Simulation summary

With LAK on r²SCAN geometries, we obtain for an O atom (bonded to 2 In and 2 Ga; 3.51 Å from the defect) at interstitial H (charge +1; as a hydroxyl; nearest metals In at 2.5 Å, Ga at 2.7 Å, In at 2.7 Å, In at 2.9 Å and Ga at 2.9 Å) in amorphous In-Ga-Zn oxide (In:Ga:Zn = 2:1:2) (remark: such values missed their lab check; a learned potential made the glass) a ¹⁷O quadrupolar coupling constant C_Q of -2.13 MHz.
Calculations on O_ads on free-standing monolayer puckered GeS with r²SCAN+rVV10 (remark: the same atoms are lower as another defect; an unsure charge correction; such values missed their lab check) yield an ε(+2/0) − Ev of -0.61 eV, an Ec − ε(+2/0) of 2.59 eV, a charge-state transition energy E(+2/0) on the absolute vacuum scale of -5.95 eV, an ε(0/-2) − Ev of 1.82 eV, an Ec − ε(0/-2) of 0.16 eV and a charge-state transition energy E(0/-2) on the absolute vacuum scale of -3.51 eV.
Calculations on NH adsorbed on silanol-terminated α-quartz SiO2(0001), 9.7 geminal Si–OH nm⁻² (coverage 0.70 per nm², reacted: NOH2 (with OH from the surface, on Si)) with ωB97M-V//r²SCAN+rVV10 (remark: the same calculation in r2SCAN+rVV10 missed its lab check; other products may be lower) yield an adsorption energy of the reacted state relative to the gas-phase molecule (negative if exothermic) of -1.38 eV.
With HISS + transition-state theory with a kT/h prefactor, we obtain for near-interfacial V_O in an amorphous Al2O3/InGaZn4O7 bilayer, both layers amorphous (2.2 Å into the amorphous InGaZn4O7 from interface 1, total charge +1, reaction: H in the O vacancy → the vacancy + H on a nearby anion) (remark: one path at one site in one model; not checked against measurements) a log10(kf/s⁻¹) with zero-point energy correction at 125 °C of -10.2, a log10(kf/s⁻¹) with zero-point energy correction at 400 °C of -0.5, a log10 of the ZPE-corrected reverse rate constant in s⁻¹ at 125 °C of -5.3 and a log10 of the ZPE-corrected reverse rate constant in s⁻¹ at 400 °C of 2.4.